DFT results

At the r2SCAN+SOC level, a neutral Rh-on-Au antisite (4-fold site) in La2RhAu3Zn4 (space group P-4m2) (30-atom cell) shows an electronic density of states near the Fermi level (within about 0.4 eV) of 0.534 states/eV per atom.

At the DFT (PBEsol) level, a neutral B interstitial defect (B(i)) in Zr4RhCo (space group #97) (24-atom simulation cell) shows an electronic density of states near the Fermi level (within about 0.4 eV) of 1.066 states/eV per atom.

At the DFT (r2SCAN) level, NiAs-type molybdenum mononitride shows an electronic density of states near the Fermi level (within about 0.4 eV) of 0.467 states/eV per atom.

According to hybrid DFT (HSE06), a neutral Y monovacancy (V(Y)) (site 2 of 3) in Y5ZrSb6 (space group #12) (36-atom simulation cell) has an electronic density of states near the Fermi level (within about 0.4 eV) of 0.164 states/eV per atom.

According to HSE12s, A15 Mo3Sn (space group #223) has an electronic density of states near the Fermi level (within about 0.4 eV) of 0.462 states/eV per atom.

According to rev-vdW-DF2, a neutral Si monovacancy (V(Si)) (next to 1 Ge, 2 Si and 1 Sn) in Si4GeSn3 (space group #35) (32-atom simulation cell) has an electronic density of states near the Fermi level (within about 0.4 eV) of 0.219 states/eV per atom.

According to r2SCAN+D3(BJ), substitutional Hf on the Sc site (Hf(Sc)) in ScZr4In (space group #12) (sublattice concentration 1/6) has an electronic density of states near the Fermi level (within about 0.4 eV) of 1.077 states/eV per atom.

At the DFT-LDA level, L12 Pd3Fe shows an electronic density of states near the Fermi level (within about 0.4 eV) of 1.151 states/eV per atom, a degree of spin polarisation around E_F of -52.94 % and a maximum site-projected spin moment of 3.135 μB. In the lab, Pd3Fe (Pm-3m) shows an ordered moment of 2.7 μB (Cu3Au type, for Fe).

According to r2SCAN+D3(BJ), a neutral Hf interstitial in HfZrTaS6 (space group P312) (27-atom cell) has an electronic density of states near the Fermi level (within about 0.4 eV) of 0.393 states/eV per atom.

At the DFT (PBEsol) level, a neutral Ge-on-Al antisite in La3RhAl3Ge2 (space group P31m) (27-atom cell) shows an electronic density of states near the Fermi level (within about 0.4 eV) of 0.462 states/eV per atom.

At the OFR2 level, Ti4Ru5Al (space group P4/mmm) shows an electronic density of states near the Fermi level (within about 0.4 eV) of 0.298 states/eV per atom.

At the DFT (PBEsol) level, Zn substituting for Fe in FePt6Cu (space group P4/mmm) (1 in 4) shows an electronic density of states near the Fermi level (within about 0.4 eV) of 0.854 states/eV per atom, a degree of spin polarisation around E_F of -6.40 %, a total spin moment m_s of the cell of 12.09 μB and a maximum site-projected spin moment of 3.226 μB.

At the HSE12 level, a neutral Pt-on-Ge antisite (next to 2 Pt and 4 W) in WPt2Ge3 (space group Pmc21) (24-atom cell) shows an electronic density of states near the Fermi level (within about 0.4 eV) of 0.263 states/eV per atom.

At the DFT (r2SCAN) level, Ru2Ir2Co (space group #71) shows an electronic density of states near the Fermi level (within about 0.4 eV) of 0.978 states/eV per atom, a degree of spin polarisation around E_F of -8.99 % and a maximum site-projected spin moment of 1.565 μB.

At the r2SCAN+SOC level, substitutional Te on the B site (Te(B)) in dinickel boride (space group #140) (sublattice concentration 1/8) shows an electronic density of states near the Fermi level (within about 0.4 eV) of 0.571 states/eV per atom.

According to hybrid DFT (HSE06), neutral La on the Ca site (La(Ca)) in CaLa3Te4 (space group #194) (64-atom simulation cell) has an electronic density of states near the Fermi level (within about 0.4 eV) of 0.499 states/eV per atom.